Computed values

| Compound | Case | Theory | Ru-N separation at the saddle point for the dissociating bond [Å] | Imaginary frequency of the transition state (magnitude, rigid slab) [cm^-1] | Transition-state net Bader charge of the adsorbate [e] | ΔE_ZPE‡ for the forward reaction [eV] |
|---|---|---|---|---|---|---|
| reaction Ru(Me-amd)(CO)* → Ru(CO)* + Me-amd* on Al/Ru-terminated RuAl(110) | Me-amd: N,N'-dimethylacetamidinate | rev-vdW-DF2 | 2.96 | 112 | -1.88 | -0.01 |